crystal  case  theory  ∠(new ligand–central atom–leaving group) [°]
Y$_{2}$O$_{3}$ cluster model Y(OH)$_{2}$(H$_{2}$O)-OY(OH)$_{2}$(H$_{2}$O) in the intermediate state of its Y–O bond-breaking reaction with HCl in water  3 further explicit waters, etchant at 1 mol/L, its parts already together, a path on which the metal first binds the new group; at this point: with the bond whole and a new group other than water on the metal  B3LYP-D4/C-PCM  160